NiSc2Se (space group Cmcm) / r²SCAN / nickel electric field gradient (V_zz): -4.15 ×10²¹ V/m² / Ni quadrupolar asymmetry parameter η_Q: 0.53 / magnitude of the Ni quadrupole coupling constant: 16.3 MHz / max. NQR freq. (Ni): 8.50 MHz / selenium electric field gradient (V_zz): 2.92 ×10²¹ V/m² / Se quadrupolar asymmetry parameter η_Q: 0.14
PuMn2S4 (space group Cmcm) / r²SCAN / closest Mn–S contact distance: 2.43 Å / closest Pu–S contact distance: 2.76 Å